Computed values

Crystal, System, Functional, Remark, Result
"WS₂ (2H polytype, P63/mmc) containing 5.7×10²⁰ Ta atoms per cm³ on 3.12% of its W lattice sites", "bulk layered host at its undoped r2SCAN+rVV10 lattice constants, regularly spaced neutral dopants, without spin-orbit effects", r2SCAN on r2SCAN+rVV10 geometries, not checked against measurements, p/NA 1
"Al-doped 4H-SiC (P6₃mc, 1.56% of Si sites substituted, 7.6×10²⁰ cm⁻³)", "ordered neutral h-site dopants, 4 C neighbors, undoped-host lattice (r2SCAN), site sym. 3m, w/o SOC", LAK on r2SCAN geometries, "not checked against measurements; another form is close in energy, and other methods may prefer it", p/NA 1
P-4m2 phase of Si₃Ge with indium substituted for 1.04% of its silicon atoms (3.8×10²⁰ dopants per cm³), "ordered alloy, periodic array of neutral dopants, site beside 2 Si and 2 Ge, at the undoped r2SCAN lattice, site symmetry mm2, no spin-orbit coupling", r²SCAN, "not checked against measurements; another form is close in energy, and other methods may prefer it", p/NA 1
InAs (F-43m) with Cd on 6.25% of the In sites (1.1×10²¹ cm⁻³), "periodic array of neutral dopants, at the undoped r2SCAN+rVV10 lattice, no spin-orbit coupling", LAK on r2SCAN geometries, not checked against measurements, p/NA 1
2H-WSe2 (P63/mmc) with Nb on 12.5% of the W sites (2.0×10²¹ cm⁻³), "bulk layered crystal, periodic array of neutral dopants, at the undoped r2SCAN+rVV10 lattice, no spin-orbit coupling", HSE06 on r2SCAN+rVV10 geometries, not checked against measurements, p/NA 1; calculated EC − EV of the undoped host 1.496 eV
heavily aluminum-doped Si₃Ge (P-4m2) with 12.5% germanium-site substitution (1.5×10²¹ cm⁻³), "ordered-alloy model without spin-orbit coupling, periodic arrangement of neutral dopant atoms, undoped bulk r2SCAN cell dimensions", HSE06 on r2SCAN geometries, not checked against measurements, p/NA 1; calculated EC − EV of the undoped host 0.905 eV
GaN (P63mc) with Zn on 2.08% of the Ga sites (9.2×10²⁰ cm⁻³), "periodic array of neutral dopants, at the undoped r2SCAN lattice, no spin-orbit coupling", r²SCAN, not checked against measurements, p/NA 1
Ga-doped 3C-SiC (F-43m) with 3.7% of the Si sites substituted (1.8×10²¹ cm⁻³), "neutral dopants in a periodic supercell, undoped r2SCAN lattice parameters, without SOC", LAK on r2SCAN geometries, not checked against measurements, p/NA 1
SiGe (F-43m) with Tl on 1.56% of the Ge sites (3.7×10²⁰ cm⁻³), "ordered alloy, periodic array of neutral dopants, at the undoped r2SCAN lattice, no spin-orbit coupling", r²SCAN, not checked against measurements, p/NA 1
SiGe (space group F-43m) doped with 3.7×10²⁰ cm⁻³ B occupying 1.56% of the Si sublattice, "ordered-alloy model without spin-orbit coupling, periodic arrangement of neutral dopant atoms, undoped bulk r2SCAN cell dimensions", r²SCAN, not checked against measurements, p/NA 1
Si (Fd-3m) with B on 1.56% of the Si sites (7.7×10²⁰ cm⁻³), "periodic array of neutral dopants, at the undoped r2SCAN lattice, no spin-orbit coupling", LAK on r2SCAN geometries, not checked against measurements, p/NA 1
"Ga-doped 4H-SiC (P6₃mc, 0.781% of Si sites substituted, 3.8×10²⁰ cm⁻³)", "ordered neutral h-site dopants, 4 C neighbors, undoped-host lattice (r2SCAN), site sym. 3m, w/o SOC", TASK on r2SCAN geometries, "not checked against measurements; another form is close in energy, and other methods may prefer it; one dopant per cell can't show mixed charge states", p/NA 1
GaAs (space group F-43m) doped with 6.9×10²⁰ cm⁻³ C occupying 3.12% of the As sublattice, "neutral dopants in a periodic supercell, undoped r2SCAN lattice parameters, without SOC", LAK on r2SCAN geometries, not checked against measurements, p/NA 1
P-4m2 phase of Si₃Ge with indium substituted for 0.694% of its silicon atoms (2.5×10²⁰ dopants per cm³), "ordered alloy, periodic array of neutral dopants, site beside 2 Si and 2 Ge, at the undoped r2SCAN lattice, site symmetry mm2, no spin-orbit coupling", TASK on r2SCAN geometries, "not checked against measurements; another form is close in energy, and other methods may prefer it", p/NA 1
Al-doped 3C-SiC (F-43m) with 3.12% of the Si sites substituted (1.5×10²¹ cm⁻³), "neutral dopants in a periodic supercell, undoped r2SCAN lattice parameters, without SOC", HSE06 on r2SCAN geometries, not checked against measurements, p/NA 1; calculated EC − EV of the undoped host 2.223 eV
heavily aluminum-doped Si₃Ge (P-4m2) with 4.17% silicon-site substitution (1.5×10²¹ cm⁻³), "ordered alloy, periodic array of neutral dopants, site beside 2 Si and 2 Ge, at the undoped r2SCAN lattice, site symmetry mm2, no spin-orbit coupling", r²SCAN, "not checked against measurements; another form is close in energy, and other methods may prefer it", p/NA 1
"Ga-doped 4H-SiC (P6₃mc, 1.56% of Si sites substituted, 7.6×10²⁰ cm⁻³)", "ordered neutral h-site dopants, 4 C neighbors, undoped-host lattice (r2SCAN), site sym. 3m, w/o SOC", HSE06 on r2SCAN geometries, "not checked against measurements; another form is close in energy, and other methods may prefer it", p/NA 1
"boron-doped diamond (Fd-3m, 1.56% of C sites substituted, 2.8×10²¹ cm⁻³)", "neutral dopants in a periodic supercell, undoped r2SCAN lattice parameters, without SOC", HSE06 on r2SCAN geometries, not checked against measurements, p/NA 1; calculated EC − EV of the undoped host 5.295 eV
2H-MoSe2 (P63/mmc) with Nb on 3.12% of the Mo sites (5.0×10²⁰ cm⁻³), "bulk layered crystal, periodic array of neutral dopants, at the undoped r2SCAN+rVV10 lattice, no spin-orbit coupling", r2SCAN on r2SCAN+rVV10 geometries, not checked against measurements, p/NA 1
"InAs:Mg (F-43m, [Mg] = 1.1×10²¹ cm⁻³, 6.25% of the In sublattice)", "neutral dopants in a periodic supercell, lattice constants fixed at the undoped r2SCAN+rVV10 values, without SOC", LAK on r2SCAN geometries, not checked against measurements, p/NA 1
P-4m2 phase of Si₃Ge with boron substituted for 2.08% of its silicon atoms (7.5×10²⁰ dopants per cm³), "ordered alloy, periodic array of neutral dopants, site beside 4 Si, at the undoped r2SCAN lattice, site symmetry -42m, no spin-orbit coupling", r²SCAN, "not checked against measurements; another form is close in energy, and other methods may prefer it", p/NA 1
diamond-cubic Si (Fd-3m) with 3.12% of its atoms replaced by B (1.5×10²¹ cm⁻³), "neutral dopants in a periodic supercell, undoped r2SCAN lattice parameters, without SOC", TASK on r2SCAN geometries, not checked against measurements, p/NA 1
InP (F-43m) with Mg on 1.56% of the In sites (3.1×10²⁰ cm⁻³), "periodic array of neutral dopants, at the undoped r2SCAN+rVV10 lattice, no spin-orbit coupling", TASK on r2SCAN geometries, not checked against measurements, p/NA 1
SiGe (space group F-43m) doped with 7.3×10²⁰ cm⁻³ B occupying 3.12% of the Si sublattice, "ordered-alloy model without spin-orbit coupling, periodic arrangement of neutral dopant atoms, undoped bulk r2SCAN cell dimensions", HSE06 on r2SCAN geometries, not checked against measurements, p/NA 1; calculated EC − EV of the undoped host 1.091 eV
"WSe₂ (2H polytype, P63/mmc) containing 6.7×10²⁰ Ta atoms per cm³ on 4.17% of its W lattice sites", "bulk layered host at its undoped r2SCAN+rVV10 lattice constants, regularly spaced neutral dopants, without spin-orbit effects", TASK on r2SCAN+rVV10 geometries, not checked against measurements, p/NA 1
InP (space group F-43m) doped with 7.3×10²⁰ cm⁻³ C occupying 3.7% of the P sublattice, "neutral dopants in a periodic supercell, lattice constants fixed at the undoped r2SCAN+rVV10 values, without SOC", HSE06 on r2SCAN geometries, not checked against measurements, p/NA 1; calculated EC − EV of the undoped host 1.406 eV
InAs (F-43m) with Si on 3.12% of the As sites (5.6×10²⁰ cm⁻³), "periodic array of neutral dopants, at the undoped r2SCAN+rVV10 lattice, no spin-orbit coupling", r²SCAN, not checked against measurements, p/NA 1
"InP:Cd (F-43m, [Cd] = 1.2×10²¹ cm⁻³, 6.25% of the In sublattice)", "neutral dopants in a periodic supercell, lattice constants fixed at the undoped r2SCAN+rVV10 values, without SOC", r²SCAN, not checked against measurements, p/NA 1
P-4m2 phase of Si₃Ge with indium substituted for 1.56% of its germanium atoms (1.9×10²⁰ dopants per cm³), "ordered-alloy model without spin-orbit coupling, periodic arrangement of neutral dopant atoms, undoped bulk r2SCAN cell dimensions", r²SCAN, not checked against measurements, p/NA 1
InP (F-43m) with Be on 3.7% of the In sites (7.3×10²⁰ cm⁻³), "periodic array of neutral dopants, at the undoped r2SCAN+rVV10 lattice, no spin-orbit coupling", r²SCAN, not checked against measurements, p/NA 1
"SiGe:Al (F-43m, [Al] = 1.5×10²¹ cm⁻³, 6.25% of the Si sublattice)", "ordered-alloy model without spin-orbit coupling, periodic arrangement of neutral dopant atoms, undoped bulk r2SCAN cell dimensions", TASK on r2SCAN geometries, not checked against measurements, p/NA 1
InP (space group F-43m) doped with 7.3×10²⁰ cm⁻³ Ge occupying 3.7% of the P sublattice, "neutral dopants in a periodic supercell, lattice constants fixed at the undoped r2SCAN+rVV10 values, without SOC", TASK on r2SCAN geometries, not checked against measurements; one dopant per cell can't show mixed charge states, p/NA 1